Q: What does PBEsol+SOC give for rock-salt NaCl in Fm-3m?
A: The Voigt–Reuss–Hill shear modulus is 15.28 GPa, the VRH-averaged elastic modulus E is 38.34 GPa, the elastic tensor component C11 is 55.34 GPa, the elastic tensor component C12 is 11.33 GPa and the elastic tensor component C44 is 11.93 GPa.
Experiment gives it a shear modulus of 14.4 GPa (halite, 298 K, Voigt-Reuss-Hill average), a Young's modulus of 40 GPa (rock salt), a C11 of 49.1 GPa (cubic, single crystal, 298 K, adiabatic), a C12 of 12.8 GPa (cubic, single crystal, 298 K, adiabatic) and a C44 of 13 GPa (single crystal).

Task: estimate the PET-MAD-S 1.6 (machine-learned potential) result for W2MoO9 in Cmmm.
Answer: lowest q = 0 optical phonon frequency ν_opt (minus sign if imaginary) -354.9 cm-1

Task: estimate the GFN1-xTB (tight binding) result for Pb4Se3Te in C2/m (-0.75% (100) biaxial strain).
Answer: mean atomic volume 27 Å³ per atom

Task: estimate the rigid-ion Morse (force field) result for Mg3ZnO4 in P-43m (-0.5% (001) biaxial strain).
Answer: mean atomic volume 12 Å³ per atom

Q: What does DFT-LDA give for AuCuSn2 in Pnnm (+2% uniaxial deformation along [001])?
A: The near-Fermi-level density of states (DOS, window half-width ≈ 0.2 eV) is 0.308 states/eV per atom, the ΔE vs. the undeformed cell is 1.693 meV per atom and the applied uniaxial stress (σ > 0 for tension) is 1.651 GPa.

Q: What does DFT (PBEsol) give for wurtzite zinc sulfide?
A: The lowest q = 0 optical phonon frequency ν_opt (minus sign if imaginary) is 69.05 cm-1.

Q: What does r2SCAN meta-GGA give for Si3Ge5 in Pmm2?
A: The maximum first-shell Ge–neighbour separation r_max is 2.445 Å.

Task: estimate the SevenNet-l3i5 (machine-learned potential) result for yttrium nickelate in Pm-3m (under 3 GPa).
Answer: mean atomic volume 11 Å³ per atom

Q: What does PBE+D3(BJ) give for B4N3As in Pmm2?
A: The mean atomic volume is 11 Å³ per atom.

Task: estimate the DFT (PBEsol) result for AuCu5I6 in P3m1 (-2% biaxial strain in the (11-20) plane).
Answer: mean atomic volume 27 Å³ per atom

Q: What does DFT (PBE) give for cubic lead titanate in Pm-3m?
A: The computed minimum vertical band gap is 1.645 eV.

Task: estimate the AM05 result for PtFeCo3Ni3 in P4mm.
Answer: near-Fermi-level density of states (DOS, window half-width ≈ 0.2 eV) 1.016 states/eV per atom, spin polarization ratio near the Fermi energy -60.16 % and highest spin magnetic moment among all atomic sites 2.701 μ_B

Q: What does DFT (PBE) give for PbCdTe2 in R-3m (-0.5% (0001) biaxial strain)?
A: The ΔE vs. the undeformed cell is 0.372 meV per atom and the half-trace of the in-plane stress tensor (compression negative) is -0.319 GPa.

Task: estimate the PBE+D3(BJ) result for In2SeS in P-6m2 (under 1 GPa).
Answer: change in cell volume -3.196 %

Q: What does DFT (PBEsol) give for willemite-II silicon nitride in I-43d?
A: The Voigt–Reuss–Hill shear modulus is 145.7 GPa, the VRH-averaged elastic modulus E is 368.5 GPa, the elastic tensor component C11 is 373.3 GPa, the elastic tensor component C12 is 204.0 GPa and the elastic tensor component C44 is 209.6 GPa.
Experiment gives Si3N4 (phase not stated) a shear modulus of 120 GPa (ceramic, hot-pressed, porosity below 0.1%). Experiment gives Si3N4 (β, P63/m) a Young's modulus of 320 GPa (ceramic, hot-pressed).

Task: estimate the RPBE result for Bi2TiMoO8 in C2.
Answer: hole effective mass (harmonic mean over directions) 1.153 mₑ

Task: estimate the PBE+D3(BJ) result for Al2AsN in P4/mmm.
Answer: mean atomic volume 14 Å³ per atom

Task: estimate the DFT (PBE) result for Ga2AlP3 in I-4m2 (under 8 GPa).
Answer: mean atomic volume 19 Å³ per atom

Q: What does DFT (PBEsol) give for LiAsCr4O8 in Imm2?
A: The me* is 0.86 mₑ.

Q: What does PBE+U give for MgCoTi2O6 in R3 (remark: doubtful: the run may have ended in a false, metastable or unconverged electronic or spin state)?
A: The magnetization M is 0.3 μ_B/atom.

Task: estimate the DFT (PBE) result for MoCo in R-3m (remark: not the ground state).
Answer: ρ 9.647 g/cc, average nearest-neighbor distance ⟨dNN⟩ 2.647 Å, a 2.676 Å, unit-cell parameter c 12.90 Å and shortest Mo nearest-neighbor distance 2.647 Å

Task: estimate the PET-OMAD-S (machine-learned potential) result for HfSiC2 in P6_3mc.
Answer: Voigt–Reuss–Hill shear modulus 53.50 GPa, VRH-averaged elastic modulus E 145.0 GPa, elastic tensor component C11 276.3 GPa, elastic tensor component C12 99.62 GPa, elastic tensor component C13 114.1 GPa and elastic tensor component C33 300.2 GPa

Q: What does DFT (PBE) give for Al3PAs2 in P3m1 (remark: without LO-TO splitting)?
A: The highest Γ-point phonon frequency is 418 cm-1.

Task: estimate the MACE-MPA-0 (machine-learned potential) result for CdZn4O5 in R3m.
Answer: mean atomic volume 13 Å³ per atom

Q: What does r2SCAN meta-GGA give for Sr2CoSe3O9 in P-1?
A: The magnetization M is 0.0 μ_B/atom.

Task: estimate the DFT (PBE) result for K3SbTe4 in R3c.
Answer: hole effective mass (harmonic mean over directions) 0.945 mₑ

Q: What does DFT (PBEsol) give for Na2SiBrI5 in I4mm?
A: The formation enthalpy is -0.8 eV atom⁻¹.

Q: What does DFT (PBEsol) give for Co3Cu3Sn2 in Pmm2 (+1.2% uniaxial strain along [100])?
A: The a is 4.290 Å, the length of lattice vector b is 5.301 Å, the unit-cell parameter c is 4.573 Å, the ρ is 9.658 g/cc, the average nearest-neighbor distance ⟨dNN⟩ is 2.527 Å and the minimum first-shell coordination distance d_min of Cu is 2.470 Å.

Q: What does DFT-LDA give for Co6HfZr2Si6 in C2/m (+1.5% uniaxial strain along [100])?
A: The mean atomic volume is 13 Å³ per atom.

Task: estimate the DFT-LDA result for WNb3Te8 in Imm2.
Answer: mean atomic volume 25 Å³ per atom

Q: What does DFT-LDA give for hexagonal molybdenum ditelluride (under 1.5 GPa)?
A: The lowest q = 0 optical phonon frequency ν_opt (minus sign if imaginary) is 34.69 cm-1.

Task: estimate the DFT (PBEsol) result for Ni2Zn2SbAs in P4mm (remark: without LO-TO splitting).
Answer: highest Γ-point phonon frequency 234 cm-1